When monoclinic AgAl3Y3 [C2/m, no. 12] is calculated with DFT (r2SCAN), the heat of formation is -0.46 eV/atom.

When monoclinic As2Cu2O4Se2Y [C2/m, no. 12] is calculated with DFT (r2SCAN), the heat of formation is -1.43 eV/atom.

When hexagonal Bi2Mg6Rh [P-62m, no. 189] is calculated with DFT (r2SCAN), the heat of formation is -0.29 eV/atom.

When monoclinic At5Ba5Bi [C2/m, no. 12] is calculated with r2SCAN+rVV10, the heat of formation is -1.52 eV/atom.

We ran r2SCAN+rVV10 on orthorhombic IRb3S [Pnma, no. 62] and found that its heat of formation is -1.40 eV/atom.

We ran r2SCAN+U on monoclinic CrHO8Se3 [P21/c, no. 14] and found that its heat of formation is -1.20 eV/atom.

We ran DFT (r2SCAN) on monoclinic MnNa2Se4V [P2/m, no. 10] and found that its heat of formation is -1.09 eV/atom.

When tetragonal Cr2MoRh5 [I4/mmm, no. 139] is calculated with DFT (r2SCAN), the heat of formation is -0.11 eV/atom.

We ran DFT (r2SCAN) on orthorhombic Dy2In16Pt7 [Cmmm, no. 65] and found that its heat of formation is -0.65 eV/atom.

When monoclinic CuF5Li [C2/c, no. 15] is calculated with DFT (r2SCAN), the heat of formation is -1.82 eV/atom.

We ran DFT (r2SCAN) on monoclinic Pd3Pt6Ti [P21/m, no. 11] and found that its heat of formation is -0.39 eV/atom.

We ran DFT (r2SCAN) on cubic Mg3Nd [Fm-3m, no. 225] and found that its heat of formation is -0.15 eV/atom.

When orthorhombic CaS3Ti [Pnma, no. 62] is calculated with DFT (r2SCAN), the heat of formation is -1.82 eV/atom.

When orthorhombic AgBa4O [Cmcm, no. 63] is calculated with DFT (r2SCAN), the heat of formation is -0.99 eV/atom.

When monoclinic NpRb3S6U2 [C2/m, no. 12] is calculated with r2SCAN+rVV10, the heat of formation is -1.81 eV/atom.

When rhombohedral Ce2CuIr3 [R-3m, no. 166] is calculated with DFT (r2SCAN), the heat of formation is -0.69 eV/atom.

We ran r2SCAN+rVV10 on CaPtBi [F-43m] and found that its heat of formation is -0.81 eV/atom.

When triclinic C15H15F3N4O2 [P-1, no. 2] is calculated with r2SCAN+rVV10, the heat of formation is -0.34 eV/atom.

When tetragonal Ga3Mg2 [P4/mbm, no. 127] is calculated with DFT (r2SCAN), the heat of formation is -0.10 eV/atom.

When orthorhombic AcOP [Cmcm, no. 63] is calculated with DFT (r2SCAN), the heat of formation is -2.51 eV/atom.

When trigonal Cl8K3Mg2Na [P-3m1, no. 164] is calculated with r2SCAN+rVV10, the heat of formation is -2.19 eV/atom.

We ran DFT (r2SCAN) on tetragonal Al2Pt2Y [I4/mmm, no. 139] and found that its heat of formation is -1.21 eV/atom.

When orthorhombic GeNb2 [Pnma, no. 62] is calculated with DFT (r2SCAN), the heat of formation is -0.51 eV/atom.

We ran DFT (r2SCAN) on orthorhombic C2Ti4Zn [Cmcm, no. 63] and found that its heat of formation is -0.68 eV/atom.